Calculated properties

Formula  Symmetry  System  Functional  Remark  Result
SiC (silicon carbide)  P63mc  copper replacing silicon at the carbon-core 90° Shockley partial basal dislocation, 4H polytype, Burgers vector 1/3⟨1-100⟩, line along ⟨11-20⟩, glide plane (0001), core structure: glide set, with the single-period reconstruction, one defect per 12.3 Å of line  DFT (r2SCAN)  this method missed its lab check in Si  defect–dislocation binding energy at midgap EF, q = 0 at the core and q = -1 in the bulk, positive for attraction 1.14 eV; dislocation binding energy of the defect with charge +1, positive if attractive 1.95 eV; dislocation binding energy of the defect with charge 0, positive if attractive 1.48 eV; dislocation binding energy of the defect with charge -1, positive if attractive 1.14 eV; dislocation binding energy of the defect with charge -2, positive if attractive 0.99 eV
GaAs  F-43m  Ti on Ga's site at the As core of the Lomer edge dislocation, Burgers vector 1/2⟨110⟩, line along ⟨110⟩, glide plane (001), core structure: 5/7 ring, one defect per 16.0 Å of line  HSE06 on r2SCAN geometries  the same calculation in r2SCAN missed its lab check in Si; may be much too strong, as the cell's other dislocations add to the shear; includes the potential of a charged line, which depends on the cell; the crystal between the cell's cores is strongly sheared  segregation energy to the dislocation with EF at VBM + 0.28 eV, sign chosen so that positive means attraction 0.47 eV; segregation energy to the dislocation with EF at VBM + 0.69 eV, sign chosen so that positive means attraction 0.83 eV
Si (silicon)  Fd-3m  Mn_i at the interstitial-type Frank partial, Burgers vector 1/3⟨111⟩, line along ⟨110⟩, fault plane (111), core structure: 5/7 ring, with every atom fourfold, one defect per 15.4 Å of line  HSE06 on r2SCAN geometries  the same calculation in r2SCAN missed its lab check  dislocation binding energy of the defect with charge +1, positive if attractive 0.76 eV; dislocation binding energy of the defect with charge 0, positive if attractive 1.01 eV